Computed values

When the reaction O-AlMe2* + MeOH → O-AlMe(OMe)* + CH4 (co-reactant's ligand exchange; following O-H* + AlMe3 → O-AlMe2* + CH4; the grafted Al is bonded to one O and one OH of the surface) on α-cristobalite SiO2(101) with a single-silanol surface concentration of 4.9 × 10¹⁴ cm⁻² (calculated in a cell of 1.63 square nanometers) is calculated with HSE06-D3(BJ)//r2SCAN+rVV10 with a ωB97M-V cluster correction (remark: not checked against measurements), the ΔE_ads of the pre-reaction complex (negative when bound) is -0.93 eV, the ΔE_rxn (separated reactants → separated products) is -1.01 eV, the ΔE (separated reactants → adsorbed products, before desorption) is -1.30 eV and the E_des of the gas-phase product is 0.30 eV.